Within HSE06-D3(BJ)//r2SCAN+rVV10 with a CCSD(T) cluster correction, the etch step (*N)2Si(OH)2 + HF(g) → (*N)SiF(OH)2 + *NH (HF breaking the Si-N back bond; once the site has reacted with 1 H2O; the site also has a dative bond to *NH2) on (0001)-oriented β-Si₃N₄ covered by NH₂ and NH species at respective areal densities of 6.0 and 6.0 per nm² (lateral cell size: 1.50 nm²) (remark: not checked against measurements) is found to have an adsorption energy before reaction (negative if bound) of -0.72 eV.